First-principles data

| Crystal | Theory | Remark | Thermodynamic energy threshold E_thr at 0 K [eV] |
|---|---|---|---|
| dissociative (e,2e) reaction of gas-phase Nb(O)H₂ leading to atomic O and rearranged NbH₂⁺ | B2GP-PLYP-D3(BJ)//ωB97X-D3(BJ) | not checked against measurements | 15.02 |
| the gas-phase dissociative electron attachment e⁻ + MoO(NMe2)2 → MoO(NMe2) + NMe2⁻ | B2GP-PLYP-D3(BJ)//ωB97X-D3(BJ) | not checked against measurements | 3.04 |
| gas-phase dissociative electron attachment e⁻ + WO2H(OiPr) → WO2H + OiPr⁻ | B2GP-PLYP-D3(BJ)//ωB97X-D3(BJ) | not checked against measurements | 3.53 |
| Ru(CO)₃⁺ + NH₃ + 2e⁻ channel in electron ionization of gas-phase Ru(CO)₃(NH₃) | ωB97M-V//ωB97X-D3(BJ) | not checked against measurements; far from the other functionals | 8.54 |